(110) CuCl, ligand transfer Cl* + Zn(C2H5)2 → C2H5* + ZnCl(C2H5), which hands C2H5 to a top Cu atom (originally bonded to 3 Cl), 1.60 nm² cell; r2SCAN+rVV10 (remark: the saddle may be that of another motion; the whole slab distorted, so it may not be the real surface); ZPE(TS) − ZPE(adsorbed state) -0.01 eV; ZPE correction to the transition-state energy (vs. separated reactants) -0.01 eV
α-cristobalite SiO2(101) surface with 4.9 single silanol groups/nm², reaction O-H* + SnMe(NMe2)3 → O-SnMe(NMe2)2* + HNMe2 (first ligand exchange), 1.63 nm² cell; r2SCAN+rVV10; change in zero-point energy from the adsorbed initial state to the transition state -0.04 eV; ZPE correction to the TS energy (relative to separated reactants) -0.01 eV; zero-point energy correction to the adsorption energy before reaction 0.03 eV; reaction zero-point energy change ΔZPE (infinitely separated reactants to infinitely separated products) 0.03 eV
bare Cu(111), reaction C5H5* + H* → CpH (ligand's removal by adsorbed hydrogen; following CpH → C5H5* + H*), 0.88 nm² cell; r2SCAN+rVV10; zero-point energy difference between transition state and initial state -0.04 eV; zero-point energy correction to the reaction energy to the separated products 0.13 eV
H-covered 4H-SiC(0001) with one adatom bound to each topmost Si, etch step (*C)SiH3 + *Si-H → *C-*Si + SiH4(g), where the two that stay were already bonded before the step (SiH4 leaving, with a neighbour's H; once the site has reacted with 2 H2), 0.98 nm² cell; r2SCAN+rVV10 (remark: on the hexagonally stacked one of this polytype's two terraces); zero-point energy change from initial to transition state -0.07 eV
Si(111) with one Cl bonded to every outermost Si atom, etch step Cl(g) → Cl (on the site's own Si), with the surface's Si-Si and Si-Si (the named bond) parted, and Si-Cl formed (the first reaction of Cl• near the Si-Si back bond of (*Si)2SiCl2; once the site has reacted with 1 Cl2), 1.15 nm² cell; r2SCAN+rVV10 (remark: an adsorbed atom starts beneath the surface; includes the strain of a crowded layer); ZPE(TS) − ZPE(adsorbed state) -0.01 eV
bare tetragonal SrTiO3(001), SrO-ended, etch step CH3F(g) → CH3 (on 1 O) + F (on 2 Sr), with the surface's Ti-O parted (CH3F breaking its C-F bond), 1.21 nm² cell; r2SCAN+rVV10; ZPE(TS) − ZPE(adsorbed state) -0.07 eV; ZPE correction to the transition-state energy (vs. separated reactants) -0.03 eV; zero-point correction to the adsorption energy before reaction 0.04 eV; zero-point vibrational energy correction to the reaction energy, separated reactants to product 0.02 eV
bare Cu2O(111), reaction InMe3 → InMe2* + Me* (dissociative adsorption), 1.24 nm² cell; r2SCAN+rVV10 (remark: a more strongly bound state lies off this path; the gas binds more strongly elsewhere, from where a barrier would be higher; the reference surface relaxed to a lower form; the surface rearranged as it relaxed); change in zero-point energy from the adsorbed initial state to the transition state -0.05 eV
clean InP(110) surface, etch step *PH2 + *PH → *P + PH3(g) (PH3 forming from PH2 and a neighbouring PH; once the site has reacted with 3 HF), 1.47 nm² cell; r2SCAN+rVV10 (remark: the initial surface may have a lower form; the reference surface relaxed to a lower form; the saddle covers only a later part of the step); ΔZPE‡ -0.10 eV
Si0.5Ge0.5(100)-(2×1), with one H on each dimer atom, etch step H2O2(g) → H2O (near the surface, with no covalent bond to it) + O (on the site's neighbour Si and a further Ge), with the surface's Si-Ge parted (the first reaction of H2O2 near the Si-Si back bond of (*Ge)(*GeH)(*Si)SiH), near the site: one Si that starts bonded to Si at 2.36, Si at 2.36, Si at 2.39 and Ge at 2.41 Å, 1.22 nm² cell; r2SCAN+rVV10 (remark: one random arrangement of the alloy); ΔE_ZPE, adsorbed reactant to TS -0.08 eV; zero-point energy correction to the TS energy with respect to the isolated reactants -0.04 eV; ZPE correction to the reactant adsorption energy 0.03 eV; change in zero-point energy from the separated reactants to the product 0.04 eV
NH2/NH-terminated a-Si3N4 (4.3 NH2 nm⁻², 4.3 NH nm⁻²), etch step (*N)2(*NH)Si(NH2) + HF(g) + H2O(g) → (*N)(*NH)SiF(NH2) + *NH + H2O(g) (HF breaking the Si-N back bond (to *N), with H2O as the proton's relay), at the Si that starts bonded to N at 1.71, N at 1.71, N at 1.81 and N at 1.85 Å, whose 1.81 Å bond breaks, 1.16 nm² cell; r2SCAN+rVV10 (remark: one patch of a glass that a learned potential made; one site of one small amorphous model; the surface is metastable, as it has a lower form); ΔE_ZPE, adsorbed reactant to TS -0.10 eV; zero-point energy correction to the TS energy with respect to the isolated reactants 0.08 eV; ΔZPE for co-adsorption of both molecules prior to reaction 0.19 eV
bare cubic TaN(100), distorted, reaction Hf(NMe2)3* → Hf(NMe2)2* + NMe2* (further dissociation; following Hf(NMe2)4 → Hf(NMe2)3* + NMe2*; the grafted Hf is bonded to one N of the surface), 1.54 nm² cell; r2SCAN+rVV10 (remark: its electronic state is in doubt; the ideal slab's distortion is peculiar to this cell); zero-point energy difference between transition state and initial state 0.00 eV; ZPE(final state) − ZPE(initial state) 0.02 eV
GaN(0001) with three NH2 and one NH3 per four top-layer Ga atoms, one on each, etch step *Ga + *NH2 + HF(g) + HF(g) → *Ga-F + HF(g) + NH3(g) (HF turning NH2 into NH3, with a second HF as the proton's relay), 1.05 nm² cell; r2SCAN+rVV10 (remark: the polar slab has an unscreened field; the saddle covers only a later part of the step); zero-point energy (ZPE) contribution to the barrier height, relative to the path's starting point 0.04 eV; ZPE correction to the transition-state energy (vs. separated reactants) 0.28 eV